Simulation summary

wurtzite GaN (P63mc), Cd on Ga's site next to S on N's site, charge 0, atom: Cd with 3 N at 2.14 to 2.15 Å and 1 S at 2.42 Å, part of the defect by HSE06 ΔSCF on r2SCAN geometries (remark: such values missed their lab check, which had only other elements) -> Cd 3d XPS chemical shift vs. Cd on the Ga site (q = -1) 0.76 eV